With HISS, we obtain for the hydrogen–vacancy complex (H<sub>i</sub>–V<sub>Si</sub>) in beta-silicon nitride (total magnetic moment 1 μB for q = -2 and 0 μB for q = -3) (remark: one charge is never the lowest (negative U); such values missed their lab check) a vertical emission energy if radiative (electron capture at charge -2) of 2.77 eV, a vertical photoionization energy (electron release from charge -3) of 4.72 eV, a vertical emission energy if radiative (hole capture at charge -3) of 1.90 eV and a vertical photoionization energy (hole release from charge -2) of 3.86 eV.
With DD-r2SCAN, we obtain for a bismuth dopant on an yttrium site (BiY) in cubic yttrium oxide (Y site with O coordination number 6 and average bond distance 2.28 Å, supercell moment 0 μB for charge +2, 1 μB for charge +1) (remark: one charge is never the lowest (negative U); the host also self-traps holes; such values missed their lab check) a vertical emission energy if radiative (hole capture at charge +1) of 1.29 eV and a vertical photoionization energy (hole release from charge +2) of 4.17 eV.
Calculations on Au on Si's site next to Ge on Si's site in diamond cubic Si (space group Fd-3m) (net spin 2 μB at charge +1 and 3 μB at charge 0) with r²SCAN (remark: the spin is unsure; such energies were too low in their lab check) yield a vertical emission energy if radiative (electron capture at charge +1) of 0.60 eV, a vertical photoionization energy (electron release from charge 0) of 0.70 eV, a vertical emission energy if radiative (hole capture at charge 0) of 0.08 eV and a vertical photoionization energy (hole release from charge +1) of 0.18 eV.
With HISS, we obtain for a titanium dopant on a lanthanum site (TiLa) in hexagonal lanthanum oxide (total magnetic moment 0 μB for q = -1 and 1 μB for q = -2) (remark: the spin is unsure; a lower electronic state was found; the host also self-traps holes; such values missed their lab check) a vertical emission energy if radiative (hole capture at charge -2) of 4.30 eV.